Task: estimate the r2SCAN result for Ti3V3Si2B (P-62m).
Answer: bulk modulus 163 GPa

Q: What does r2SCAN give for MoN3TcW3 (P3m1)?
A: The bulk modulus is 366 GPa.

Q: What does r2SCAN give for B2O6SrTi (P63/m)?
A: The bulk modulus is 120 GPa.

Q: What does r²SCAN+rVV10 give for KLaNaNbO5 (P4/nmm)?
A: The bulk modulus is 83 GPa.

Task: estimate the r2SCAN result for Hf3IrOs2 (P-3m1).
Answer: bulk modulus 225 GPa

Q: What does PBE give for Ag2Gd (I4/mmm)?
A: The bulk modulus is 68 GPa.

Q: What does r2SCAN give for beta-MoSi2 (P6222)?
A: The bulk modulus is 222 GPa.
As measured, MoSi2 (tetragonal, I4/mmm) has a bulk modulus of 193.5 GPa (about 96% dense, 6.041 g/cc).

Q: What does r2SCAN give for LuNbO6Sr2 double perovskite?
A: The bulk modulus is 154 GPa.